Simulation summary

N diffusion into the Si-terminated ZrSi2(021) surface, axes c < a < b, the most weakly bound atom of an adsorbed layer of 9.8 N atoms/nm² (6 per cell), with the others left on the surface, from its most stable site up to 2.58 Å deep to that 2.58 to 5.16 Å deep by BEEF-vdW + harmonic transition-state theory on rescaled rev-vdW-DF2 geometries and vibrations (remark: not checked against measurements; the layer reconstructs the surface, and other reconstructions may be lower; metastable, as a structure with one of the layer's atoms under the surface lies lower) => base-10 logarithm of the rate constant in s⁻¹ at 200 °C -12.1, base-10 logarithm of the rate constant in s⁻¹ at 300 °C -7.7, base-10 logarithm of the rate constant in s⁻¹ at 400 °C -4.7
antipolar o-HfO2 (Pbca) with 6.25% Gd cation substitution compensated by 1.56% vacancies on the O sublattice, clamped to the polar phase's (001) plane at +3% biaxial strain, in its own lowest orientation, one quasi-random Hf30Gd2O63 cell by r2SCAN+rVV10 (remark: not checked against measurements) => shortest lattice parameter of the pseudocubic cell 4.908 Å, intermediate axis length of the pseudocubic unit cell 5.187 Å, longest edge of the pseudocubic cell 5.408 Å
(10-10)-oriented GaN whose outermost Ga atoms each carry one NH2 and whose outermost N atoms each carry one H, Mo atom (bonded to 2 O and 2 Cl, and to 2 N of the surface) of intact adsorbed MoO2Cl2, coverage 1.01 per nm² by r2SCAN on r2SCAN+rVV10 geometries => net Bader charge of the molybdenum atom in the ground state 2.53 e
indium zinc oxide (amorphous, 1 In per 2 Zn), O atom (neighbours Zn at 1.97 Å (which has 4 O), In at 2.07 Å (5 O), Zn at 2.10 Å (5 O), Zn at 2.41 Å (4 O); 2.37 Å from the defect) at an O vacancy (charge +2; the missing O was bonded to 2 In and 2 Zn; nearest metals Zn at 2.3 Å, Zn at 2.3 Å, In at 2.7 Å, In at 3.0 Å and Zn at 3.0 Å), 1 eV broadening, energy scale calibrated to ZnO's measured peak by r2SCAN with half a core hole (remark: such values missed their lab check; a learned potential made the glass) => oxygen K-edge photoabsorption onset (defined by σ reaching 0.25 Mb) 531.09 eV, spectral centroid Ec of the oxygen K-edge absorption in the range 528 to 548 eV 538.26 eV, X-ray absorption peak energy Ep (O K edge, 1st of 3 peaks) 533.4 eV, O K-edge absorption peak energy (2nd of 3 peaks) 537.4 eV, O K-edge XAS peak energy E_peak (3rd of 3) 540.7 eV
amorphous In-Ga-Zn-O (In:Ga:Zn = 2:1:2), O atom (of a hydroxyl; neighbours In at 2.10 Å (which has 5 O), In at 2.20 Å (6 O); H at 1.008 Å; 1.01 Å from the defect) at interstitial H (charge +1; as a hydroxyl; nearest metals Zn at 2.5 Å, In at 2.6 Å, In at 2.7 Å, Zn at 2.9 Å and In at 3.1 Å), 1 eV broadening, energy scale calibrated to ZnO's measured peak by LAK with a full core hole on r2SCAN geometries (remark: not checked against measurements; a learned potential made the glass) => oxygen K-edge photoabsorption cross section at peak 1 of 2 0.74 Mb, O K-edge XANES peak height (absolute cross section, 2nd of 2 peaks) 1.11 Mb
thermal Ir ALD on Ir(111) with CpIr(C2H4)2 as the precursor and O2 as the co-reactant, doses: 10 Pa for 2 s then 100 Pa for 10 s, with 5 s purges by a mean-field microkinetic model on rev-vdW-DF2 (worse than guessing on published processes) (remark: this model missed its lab check; the model has no sink for the precursor's carbon, so any that stays limits growth; no growth of Ir, with solid C favoured; that may be false, as this functional puts deposition too far uphill) => net Ir GPC at 200 °C 0.00 atoms/nm²
ZrSiO4 in I41/amd, pair made of an Al substitutional on Si and an Al substitutional on Si, charge -1, spin 1/2, about Cs symmetry, nucleus: O with 1 Al at 1.81 Å and 2 Zr at 2.22 to 2.34 Å, with the most spin by HSE06 hybrid DFT (remark: this charge is never the stable one) => p contribution to the site's PAW-sphere spin magnetisation 0.659 electrons
amorphous In-Ga-Zn-O (In:Ga:Zn = 1:4:1), O atom (bonded to 3 Ga; 3.34 Å from the defect) at an O vacancy holding one H (charge +1; as H on metal; the missing O was bonded to 1 In, 1 Ga and 1 Zn; nearest metals Ga at 1.9 Å, In at 2.2 Å, Zn at 2.2 Å, Ga at 3.4 Å and Ga at 3.6 Å) by HSE06 on r2SCAN geometries (remark: such values missed their lab check; a learned potential made the glass) => C_Q(¹⁷O) 4.50 MHz
isolated V adatom on clean Ta-terminated θ-TaN(0001) by rev-vdW-DF2 (remark: the same calculation in r2SCAN+rVV10 missed its lab check on barriers) => minimum activation energy for surface diffusion by hopping 0.125 eV
loss of one H atom from adsorbed HCO to the Si/Ti-terminated Ti5Si3(0001) surface, leaving CO* and H* by harmonic transition-state theory on r2SCAN+rVV10//rev-vdW-DF2 (remark: the same calculation in rev-vdW-DF2 missed its lab check on barriers; run without spin, with rev-vdW-DF2's change with spin added; the program warned about an electronic state) => log₁₀ of the forward rate constant kf (s⁻¹) at 200 °C 2.5, log₁₀ of the forward rate constant kf (s⁻¹) at 300 °C 4.4, log₁₀ of the forward rate constant kf (s⁻¹) at 400 °C 5.8, common logarithm of the rate constant of the back reaction in s⁻¹ per site, at 300 °C and unit coverages -1.6
the reaction SiCl4* → SiCl3* + Cl* on Co/Si-terminated CoSi(100) precovered with 1.9 (Cp) per nm², 1.56 nm² cell by rev-vdW-DF2 (remark: this method missed its lab check on clean surfaces' barriers; DFT didn't follow the whole path; the clean surface's cell may differ in width) => ETS(covered) − ETS(clean), both relative to the gas phase -0.23 eV
CH3CH(CH3)OH* → CH3CH(CH2)OH* + H* on Ru(0001) already carrying 2.9 × 10¹⁴ PF3/cm², 1.02 nm² cell by optB88-vdW//rev-vdW-DF2 (remark: the same calculation in rev-vdW-DF2 missed its lab check on clean surfaces' barriers) => forward barrier Ea,fwd, referenced to the adsorbed reactant 0.70 eV, ETS(covered) − ETS(clean), both relative to the gas phase -0.27 eV
clean monoclinic HfO2(001) surface, F atom (bonded to W, and to Hf of the surface; F-W 1.96 Å, F-surface Hf 2.36 Å) of intact adsorbed WF6, coverage 0.95 per nm² by r2SCAN+rVV10 (remark: the surface is metastable, as it has a lower form; at best metastable, as a reacted form is lower; a bond of the surface opens) => height z (z = 0 at the top heavy atom of the adsorbate-free surface) 0.9 Å
one Se atom on free-standing monolayer h-BN with a four-atom hole (one B and its three neighbours), at the transition state for passing through by r2SCAN+rVV10 (remark: bonds of the sheet break open) => separation from the middle plane of the host sheet 0.01 Å, Bader charge q on the Se atom -1.01 e, magnetic moment in the PAW sphere of Se 0.00 Bohr magnetons, d_min(guest Se–sheet B) 1.87 Å, maximum atomic displacement in the sheet 0.40 Å, energy penalty for distortion of the host sheet 2.21 eV
aqueous cleavage of the Si-O bond of Si(CH2CH2CF3)(OH)2-OSiH3 (a cluster model of a low-k film or a silane's monolayer) by water (helped by H3PO4), 3 further explicit waters, etchant at 1 mol/L, associative path by ωB97M-V/SMD//B3LYP-D4 (remark: this method missed its lab check) => free energy of the pre-reaction complex with respect to the isolated reactants at 25 °C 34.3 kJ mol⁻¹, G_rel of the 1st intermediate (adduct, T = 25 °C, referenced to separated reactants) 76.6 kJ mol⁻¹, ΔG(separated reactants → adduct Int2) at 25 °C 97.8 kJ mol⁻¹, free energy of the third transition state (Si-O bond breaking with hydrogen transfer) with respect to the isolated reactants at 25 °C 99.0 kJ mol⁻¹, G_rel of the product complex (25 °C, reference: infinitely separated reactants) 51.5 kJ mol⁻¹
bilayer of WSSe (S-W-Se from the bottom) on WSSe (Se-W-S from the bottom) with its upper layer shifted 1/6 of the cell's long diagonal from AbA AbA stacking, under a vertical pressure of 4 GPa, sites lettered from the bottom, anions in capitals, AbA BcB is at 1/3 by r2SCAN+rVV10 (remark: not checked against measurements) => GSFE (enthalpy) w.r.t. AbA BcB stacking 120.10 meV per unit cell, interlayer distance between facing atomic planes 3.077 Å, electrostatic potential difference (vacuum above minus vacuum below) -23.8 mV
a-SiC:H with 42 at.% H (modeled as Si40C44H60), reaction Si-H + H2S → Si-SH + H2 of one molecule with one Si-H bond, at one 1.51 Å bond picked as typical, with the attacked Si bonded to 1 H and 3 C, and the leaving H to 1 Si by r2SCAN+rVV10 (remark: this method missed its lab check on reaction energies; the glass is a bond-switching model) => overall reaction energy from the separated molecule and glass to the reacted glass and gaseous by-product (negative if exothermic) 0.55 eV
amorphous HfO2 film on amorphous InGaZn4O7, O atom (bonded to 1 H at 0.98 Å, 2 Zn at 1.96 to 2.05 Å and 1 Hf at 2.31 Å; bonded to the added H; 0.8 Å into the amorphous InGaZn4O7 from the interface) at an O vacancy with added 2 H (charge +4; 0.5 Å into the amorphous InGaZn4O7 from the interface) in a stack by HSE06 hybrid DFT (remark: one small model of the interface; includes a wider rearrangement of the stack; an unsure alignment; atoms move off their sites; the passivant doesn't stay bonded at the defect; the defect has rebonded away from its first site) => IAO-derived net atomic charge q(O) in the ground state -0.98 e
reaction HN(CH3)2* → N(CH3)2* + H* on Al-terminated γ-TiAl(110) precovered with 8.8 C per nm², 1.37 nm² cell by RPBE//rev-vdW-DF2 (remark: not checked against measurements; the surface itself rearranges; the layer rearranges into a lower form than its reference; an adsorbed state may be short-lived; the layer has a lower arrangement that the search missed; may include a further rebuilding of the surface; the layer is metastable) => ΔrE for separately adsorbed species -0.75 eV
Cl/NiAl(110) at a coverage of 4.3 atoms/nm² on the initially bare surface, recoil ejection of Cl from the surface, kick along the outward normal to the Cl atom, which has 1 Cl-Ni and 1 Cl-Al bonds to the surface and is outermost, 0.92 nm² cell at 0 K by r2SCAN meta-GGA (remark: not checked against measurements) => unrelaxed binding energy of Cl (cost of removal as a neutral atom, all atoms fixed) 3.45 eV
β-Si3N4(0001) with 6.0 NH2 and 6.0 NH per nm², Si atom (in Cl5H5HfN3Si2; bonded to 2 N, 2 Cl and Si) of the adsorbed product of the step Hf-N-H* + Si2Cl6 → Hf-N-Si(SiCl3)Cl2* + HCl (earlier: HfCl4 binds at N-H and loses Cl as HCl, then NH3 replaces the grafted group's Cl with NH2, releasing HCl (three times); SiCl3 = trichlorosilyl), coverage 0.67 per nm² by PBEsol ΔSCF on r2SCAN+rVV10 geometries (remark: its lab check passed, but had no case like this; the product may have lower forms) => Si 2p3/2 binding energy (referenced to the vacuum level of the adsorbate-free surface, calibrated to one measured line) 104.83 eV, Si 2p3/2 BE shift from the substrate signal 0.28 eV
N2H4 on α-cristobalite SiO2(101) with 4.9 F/nm², coverage 0.61 per nm², intact by r2SCAN+rVV10 => surface deformation energy 1.01 eV, molecular deformation energy on adsorption 0.05 eV, E_int between the deformed adsorbate and surface -1.64 eV, Ec^nl contribution to E_ads -0.19 eV, change in zero-point energy upon adsorption 0.12 eV, highest harmonic vibrational frequency of the adsorbate 3560 cm^-1
protonolysis reaction TiH2I2(g) + H2(g) → TiH3I(g) + HI(g) by collision-limit rate theory on ωB97M-V//ωB97X-D3(BJ) (remark: this method missed its lab check on rates; no saddle was found, and the real rate may be far lower) => log10 of an upper limit on the rate constant (cm³ molecule⁻¹ s⁻¹) at 100 °C in the high-pressure limit -32.6, log10 of an upper limit on the rate constant (cm³ molecule⁻¹ s⁻¹) at 200 °C in the high-pressure limit -27.4, log10 of an upper limit on the rate constant (cm³ molecule⁻¹ s⁻¹) at 300 °C in the high-pressure limit -24.0, log10 of an upper limit on the rate constant (cm³ molecule⁻¹ s⁻¹) at 400 °C in the high-pressure limit -21.7
GaAs, pair made of a Ga vacancy and a C substitutional on As, net spin 1 μB at charge -1 and 2 μB at charge -2, in a metastable form at charge -1 by HISS (remark: may be a broken-symmetry spin state; the pair isn't bound at some charges; other motions may carry the capture; the carrier changes its orbital on the way; from an extrapolated curve; such barriers missed their lab check, and real ones can be far lower) => ΔEb for e⁻ capture (Marcus), initial charge state -1 0.56 eV